Task: estimate the LAK on r2SCAN geometries result for a Ga atom (neighbours O at 1.88, 1.90, 1.92, 2.06 and 2.19 Å; nearest metal In at 2.95 Å; 3.43 Å from the defect) at an O vacancy (charge +2; the missing O was bonded to 2 In and 2 Ga; nearest metals Ga at 2.0 Å, Ga at 2.3 Å, In at 2.5 Å, In at 2.5 Å and Ga at 3.0 Å) in amorphous InGaZnO4 (cooled at 3 K/ps) (remark: such values missed their lab check; a learned potential made the glass; the sign means little, as η is near 1).
Answer: C_Q(⁷¹Ga) 26.6 MHz and asymmetry ηQ of the quadrupole coupling tensor 0.91